At the harmonic transition-state theory on optB88-vdW//rev-vdW-DF2 level, the reaction Co(tmeda)Cl2* → CoCl2* + tmeda* on Co/Si-terminated CoSi(100) precovered with 6.4 Cl per nm² (1.56 nm² cell, tmeda: tetramethylethylenediamine) (remark: the same calculation in rev-vdW-DF2 missed its lab check on clean surfaces' barriers; the barrier may be far too high, as the path may not begin at the reactant's lowest pose; only an estimate, as no saddle converged; may be too fast, as any rise to the separated fragments isn't counted) shows a 200 °C forward rate constant, log10(k/s⁻¹) of 4.1, a 300 °C forward rate constant, log10(k/s⁻¹) of 5.7 and a 400 °C forward rate constant, log10(k/s⁻¹) of 6.8. At the DD-RSH-CAM level, the Mg_{Ti} defect in rhombohedral barium metatitanate (R3m) shows a nearest-neighbor Mg-O distance (charge state +1) of 1.91 angstrom, an off-center displacement of Mg (charge state +1) of 0.45 angstrom, a nearest-neighbor Mg-O distance (charge state 0) of 2.00 angstrom, an off-center displacement of Mg (charge state 0) of 0.30 angstrom, a nearest-neighbor Mg-O distance (charge state -2) of 2.12 angstrom and an off-center displacement of Mg (charge state -2) of 0.11 angstrom. According to RPBE//rev-vdW-DF2, an adlayer of MoCp on Si-terminated Mo5Si3(110) (1.68 nm² cell) (remark: not checked against measurements; a forced packing, past saturation) has an average formation energy per adsorbate at a coverage of 6.0 nm⁻², relative to bulk Mo and gas-phase CH4 and H2 of 8.27 eV. At the PBE0-D3(BJ)//ωB97X-D3(BJ) level, the protonolysis reaction Hf(CH3O)3F(g) + CH3OH(g) → Hf(CH3O)4(g) + HF(g) (remark: the same calculation in ωB97M-V missed its lab check on activation energies; the saddle lies below the separated products) shows an activation enthalpy at 298 K relative to the separated reactants on the singlet surface of 2.0 kJ/mol. At the r2SCAN+rVV10 level, the reaction Ga-O + HBr → Ga-Br + H-O of one molecule with one Ga-O bond in amorphous Ga2O3 (at one 2.01 Å bond picked as typical, with the attacked Ga bonded to 6 O, and the leaving O to 3 Ga at angles of 107° and 131° to the bond) (remark: a learned potential made the glass; other bonds change too; the molecule falls apart with no barrier) shows a ZPE(products) − ZPE(free reactant molecule) − ZPE(empty glass) of 0.18 eV. At the r2SCAN+rVV10 level, Rh_6 on OH-covered monoclinic HfO2(-111) (terminal OH: 2.3 nm⁻², bridging OH: 2.3 nm⁻²) (unreacted with the surface) (remark: this method missed its lab check) shows an energy change on going from the flat-lying to the heaped or upright form of -1.76 eV. According to DFT-LDA, gallium- and vanadium-doped TiO2 anatase (1 Ga and 1 V in place of titanium in 16 formula units) (lowest arrangement found, stress-free, space group P1, the ideal anatase cell's axes a ≤ b, single domain at 0 K and fixed strain) (remark: the same calculation in r2SCAN+rVV10 missed its lab check; the cell is polar, so this may be a frozen ferroelectric's response) has a lowest principal static k-value of 28.4, an intermediate principal static dielectric constant of 44.7 and a maximum principal static relative permittivity of 58.3. At the RPBE level, a single Ni adatom at a square-microfacet (A-type) step on the Hf(0001) surface (remark: the program warned about an electronic state; the slab's magnetism may be an artefact) shows a relative energy of the lower-edge step site (terrace = 0) of -0.476 eV. According to r2SCAN on HSE06 geometries, the Se_{O} defect in α-aluminum(III) oxide (charge +1, spin 1/2, about C2 symmetry, nucleus: Al with 6 O at 1.85 to 2.04 Å, 4.74 Å from the atom with the most spin, mean of 2 alike) (remark: this charge is never the stable one; the isotropic part lacks core polarization) has an isotropic ²⁷Al HFCC of 5.92 MHz and a ²⁷Al anisotropic hyperfine constant b (A∥ = a + 2b) of 1.27 MHz. According to HSE06 ΔSCF on r2SCAN geometries, an O atom (neighbours Zn at 1.89 Å (which has 4 O), Ga at 1.95 Å (5 O), In at 2.14 Å (5 O); 2.35 Å from the defect) at interstitial H (charge -1; as H on metal; nearest metals Zn at 1.6 Å, In at 2.0 Å, Zn at 2.4 Å, Zn at 2.6 Å and Zn at 3.2 Å) in amorphous mixed oxide of indium, gallium and zinc in the atomic proportions 5:1:6 (remark: not checked against measurements; a learned potential made the glass; usually not the lowest form at this charge; includes a lasting rearrangement of the glass; without the cell's charged background, about 0.2 eV higher per unit of positive charge) has an O 1s XPS binding energy shift vs. the mean over O atoms in the defect-free film of -0.68 eV. At the rev-vdW-DF2 level, an ordered monolayer of the amine C18H39N (R-NH2 → RNH2*, R = octadecyl) on bare WC(0001), ending in W (5.47 molecules per nm², 2 per cell) (remark: this kind of calculation missed its lab check; such changes were mostly too negative) shows a work function shift relative to the uncoated surface of -3.06 eV. At the r2SCAN meta-GGA level, a Zn atom (bonded to 4 O; 3.07 Å from the defect) at an O vacancy with one H 2.4 Å away (charge -1; as H on metal; the missing O was bonded to 1 Ga and 3 Zn; the metals nearest to the vacant site are Zn at 1.6 Å, Ga at 1.8 Å, Zn at 2.0 Å, Zn at 2.5 Å and Zn at 3.5 Å) in a-Ga-Zn-O (cation ratio Ga:Zn = 1:2) (remark: not checked against measurements; a learned potential made the glass; metals trap two of the electrons, and in HSE06 such forms are almost never as stable as charge +1; without the cell's charged background, about 0.2 eV higher per unit of positive charge; with the core hole its sign may differ) shows an initial-state Zn 1s core-level binding energy shift relative to the Zn average in the defect-free film of -0.35 eV and a change in the atom's initial-state Zn 1s binding energy on introducing the defect of -0.16 eV. At the DD-PBE0 on HSE06 geometries level, the Hg_{Zr} defect in monoclinic zirconium(IV) oxide (P21/c) (charge -1, spin 1/2, about C1 symmetry, nucleus: O with 3 Zr at 2.15 to 2.24 Å and 1 Hg at 2.32 Å, 2.66 Å from the atom with the most spin) (remark: this charge is never the stable one) shows an a_iso(¹⁷O) of -21.3 MHz, an axial component of the ¹⁷O hyperfine tensor, (A∥ − A_iso)/2 of -17.0 MHz, a ¹⁷O nuclear quadrupole coupling e²Qq/h of -2.58 MHz and a net unpaired spin inside the atomic Voronoi polyhedron of 0.102 electrons. At the r2SCAN meta-GGA level, an O atom (bonded to 1 In and 2 Ga; 3.97 Å from the defect) at an O vacancy with one H 3.9 Å away (charge -1; as H on metal; the missing O was bonded to 1 In and 2 Ga; the metals nearest to the vacant site are In at 1.4 Å, Ga at 1.7 Å, Zn at 2.2 Å, Ga at 2.8 Å and Zn at 3.6 Å) in amorphous In-Ga-Zn oxide (In:Ga:Zn = 1:2:1) (remark: such values missed their lab check; a learned potential made the glass; metals trap two of the electrons, and in HSE06 such forms are almost never as stable as charge +1) shows an electric quadrupole coupling constant C_Q of the O-17 nucleus of 4.66 MHz and an EFG asymmetry parameter η of 0.73. At the r2SCAN meta-GGA level, an O atom (bonded to 1 In, 2 Ga and 1 Zn at 1.90 to 2.32 Å) in amorphous In-Ga-Zn oxide (In:Ga:Zn = 2:1:3) (defect-free, quenched sample 7) (remark: such values missed their lab check; a learned potential made the glass) shows an electric quadrupole coupling constant C_Q of the O-17 nucleus of -1.56 MHz and an EFG asymmetry parameter η of 0.88. At the r2SCAN meta-GGA level, the Te_{O} defect in c-diindium trioxide (net spin 1 μB at charge +3 and 0 μB at charge +2, in a metastable form at charge +2) (remark: it has rearranged away from the named sites; one charge is never the lowest (negative U); such energies were too low in their lab check) shows a vertical excitation energy from the defect level to the CBM, initial charge state +2 of 1.57 eV. At the LAK + Landauer transport level, Mo substituting for Si at the Σ5 (310)[001] symmetric tilt grain boundary of fluorite CoSi2 (1.12 solute atoms per nm²) (remark: the same calculation in r2SCAN missed its lab check on pure metals' clean boundaries; a lower structure may exist; may not be converged) shows an added area-specific resistance vs. the undoped boundary of 0.1 fΩ m², a specific resistance (resistance × area) of 2.58 fΩ m², a 1 − T̄ (T̄ = mean electron transmission probability) of 67.0 % and a Landauer conductance per unit area of 0.2599 ×10¹⁵ S/m². According to r2SCAN-D4//rev-vdW-DF2, the sublimation 1/2 Al2(CH2SiMe3)4(dmae)2(s) → AlC12H32NOSi2(g) (CH2SiMe3 has SMILES C[Si](C)(C)[CH2-]) (molecular crystal, space group C2/c, 2 formula units per primitive cell, hypothetical packing copied from the In analogue) (remark: the same calculation in rev-vdW-DF2 missed its lab check on differences between like compounds) has a static sublimation energy without vibrational contributions of 139.2 kJ/mol and a molar enthalpy of sublimation at T = 298 K, taken as the electronic sublimation energy minus 2RT of 134.2 kJ/mol. According to r2SCAN meta-GGA, an O atom (bonded to 1 In and 2 Ga; 2.58 Å from the defect) at interstitial H (charge -1; as H on metal; nearest metals In at 1.9 Å, In at 2.0 Å, Ga at 3.2 Å, Ga at 3.2 Å and In at 3.5 Å) in a-In-Ga-O (cation ratio In:Ga = 1:2) (remark: not checked against measurements; a learned potential made the glass; usually not the lowest form at this charge; includes a lasting rearrangement of the glass; without the cell's charged background, about 0.2 eV higher per unit of positive charge; with the core hole its sign may differ) has an initial-state O 1s core-level binding energy shift relative to the O average in the defect-free film of -0.31 eV and a change in the atom's initial-state O 1s binding energy on introducing the defect of -0.21 eV. According to RPBE//rev-vdW-DF2, loss of one H from adsorbed SiH3OC(CH3)(CHC(CH3)(O)) to adsorbed SiH2OC(CH3)(CHC(CH3)(O)) plus adsorbed H on Ni/Si-terminated NiSi(010) in the b < a < c setting (remark: a lower, chelated state may have been missed; the barrier may be too low, as DFT didn't follow the whole path) has an activation energy from the adsorbed reactant of 0.15 eV. At the RPBE//r2SCAN+rVV10 level, the reaction Ca* + 2 F* + H2(g) → Ca vacancy + CaHF(g) + HF(g) at a top Ca atom (originally bonded to 7 F) on CaF2(111) (1.52 nm² cell) (remark: r2SCAN+rVV10 missed its lab check on which materials etch) shows an overall reaction energy, normalised to the number of atoms removed of 6.90 eV. According to ωB97M-V//ωB97X-D3(BJ), the gas-phase ligand exchange AlH(CH3CH(CH3)O)(CH3) + BH3 → AlH2(CH3CH(CH3)O) + BH2CH3 (remark: not checked against measurements) has a molar reaction enthalpy ΔrH at T = 298 K of -8.7 kJ/mol, a ΔG_rxn (100 °C, 1 bar) of -16.1 kJ/mol, a ΔG_rxn (200 °C, 1 bar) of -18.8 kJ/mol, a ΔG_rxn (300 °C, 1 bar) of -21.6 kJ/mol and a ΔG_rxn (400 °C, 1 bar) of -24.5 kJ/mol. According to HSE06-D3(BJ)//r2SCAN+rVV10, the reaction O-Mn(C5H5)* + N2H4 → O-Mn(NHNH2)* + CpH (co-reactant's ligand exchange; following O-H* + MnCp2 → O-Mn(C5H5)* + CpH; the grafted Mn is bonded to one O and one OH of the surface) on α-cristobalite SiO2(101) with 4.9 single silanols per nm² (1.63 nm² cell) (remark: r2SCAN+rVV10 missed its lab check on barriers; the reference surface isn't in its lowest form) has an activation energy with respect to the adsorbed reactant of 1.10 eV and a transition-state energy relative to the separated reactants of 0.06 eV. According to RPBE, a Si dangling bond (backed by one Ge, one O and one Si) near the interface of HfO2/SiO2 on Si0.5Ge0.5(001) strained to Si (0.7 Å into the Si0.5Ge0.5 from interface 1, the upper (001) face of Si0.5Ge0.5 against SiO2, total charge 0, reaction: Si• + HF → Si-F + H) (remark: one path at one site in one model; not checked against measurements) has an E(separated products) − E(separated reactants) of 0.30 eV. According to DD-PBE0 on HSE06 geometries, B on Ga's site next to a vacancy of Ga in zinc-blende GaAs (F-43m) (charge -2, spin 1/2, about Cs symmetry, nucleus: As with 3 Ga at 2.42 to 2.45 Å, 3.78 Å from the atom with the most spin, mean of 2 alike) (remark: the isotropic part lacks core polarization) has a ⁷⁵As isotropic hyperfine coupling constant a_iso of 118 MHz and an axial hyperfine interaction parameter b for ⁷⁵As (where A∥ = a + 2b) of 14.2 MHz. At the r2SCAN+rVV10 level, Nb on Mo's site beside O on Te's site in free-standing monolayer 2H-MoTe2 (remark: not checked against measurements) shows a formation energy when neutral (from bcc Nb, O2 gas, bcc Mo and solid Te) of -2.79 eV. At the r2SCAN meta-GGA level, the Mn-H pair (Mn on Ru's site and interstitial H) in Ru (elemental ruthenium) (P63/mmc) (96-site supercell) (remark: not checked against measurements; the functionals find different magnetic states; this functional magnetizes the host in some of these cells, perhaps spuriously) shows a binding energy Eb in the most energetically favorable arrangement identified (positive values indicate attraction) of 0.094 eV. According to ωB97X-D3(BJ), the transition state (TS) of the gas-phase silylation Sc(N(CH3)2)3 + SiH4 → Sc(N(CH3)2)2(SiH3) + HN(CH3)2 (singlet path) has a length of the breaking Sc–N bond of 2.10 angstrom, a MBO of the breaking Sc–N bond of 0.52, a length of the breaking H–Si bond of 1.82 angstrom, a MBO of the breaking H–Si bond of 0.50, a distance between the Sc and Si atoms of the bond being made of 2.83 angstrom and a Mayer's bond order for the nascent scandium-silicon bond of 0.43. At the PBEsol + Landauer transport level, F at the Σ7 (321)[-111] symmetric tilt grain boundary in fcc Ir (substituting for Ir, 3.62 solute atoms per nm²) (remark: the same calculation in r2SCAN missed its lab check on pure metals' clean boundaries; the solute changed the boundary's structure; may not be converged) shows an added area-specific resistance vs. the undoped boundary of 0.118 fΩ m², a specific resistance (resistance × area) of 0.842 fΩ m², a 1 − T̄ (T̄ = mean electron transmission probability) of 62.9 % and a Landauer conductance per unit area of 0.7470 ×10¹⁵ S/m². At the transition-state theory on RPBE//r2SCAN+rVV10 level, the reaction Si-H* + SiCl4 → Si-SiCl3* + HCl (ligand exchange on a hydrogen-ended surface) on Si0.5Ge0.5 (100) (2x1, H termination, 1 H/dimer atom) (1.22 nm² cell) (remark: not checked against measurements; one random arrangement of the alloy) shows a log10 of the reaction rate per free site in s⁻¹ from the gas at 1 Torr and 100 °C of -34.2, a log10 of the reaction rate per free site in s⁻¹ from the gas at 1 Torr and 200 °C of -26.5, a log10 of the reaction rate per free site in s⁻¹ from the gas at 1 Torr and 300 °C of -21.5 and a log10 of the reaction rate per free site in s⁻¹ from the gas at 1 Torr and 400 °C of -17.9. According to DD-r2SCAN, Pd on Ge's site in diamond-cubic Ge (Fd-3m) (net spin 1 μB at charge +1 and 0 μB at charge 0) (remark: the spin is unsure) has a (+/0) level relative to the valence band maximum of 0.06 eV and a (+/0) level's depth below the conduction band minimum of 0.65 eV. According to HSE06 hybrid DFT, the (Sb_{Sn} + In_{Sn}) complex in rutile tin(IV) oxide (in its lowest form at each charge) (remark: not checked against measurements) has a hydrostatic strain-induced shift in formation energy for charge state q = 0 at ΔV/V = -1.5% of 24 meV, a hydrostatic strain-induced shift in formation energy for charge state q = 0 at ΔV/V = +1.5% of -25 meV, a change in defect formation energy at -2% biaxial strain in the (001) plane for charge state 0 of 26 meV, a change in defect formation energy at +2% biaxial strain in the (001) plane for charge state 0 of -32 meV, a ΔE^f (q = 0, σ ∥ [100], ε = -1%) of 2 meV and a ΔE^f (q = 0, σ ∥ [100], ε = +1%) of -3 meV.